First-principles data

1. BaCuSO [Pmmm], -0.75% uniaxial strain along [001]: HSE03+SOC average volume per atom 20 A^3/atom
2. LiAgGa2Se4 [I-4]: MACE-MPA-0 (machine-learned potential) average volume per atom 25 A^3/atom
3. CuIn5S4Se4 [P-42m]: SevenNet-0 (machine-learned potential) second-order elastic constant C44 18.45 GPa, polycrystalline Poisson's ratio ν (Hill average) 0.294, polycrystalline longitudinal sound velocity 3.236 km/s, polycrystalline transverse sound velocity 1.749 km/s, Debye temperature Θ_D from the average sound velocity 192.8 K
4. HfSc2PdCu2Zn3 [Amm2], under biaxial strain of +0.75% in the (001) plane: GGA-PBEsol computed band gap 0.0 eV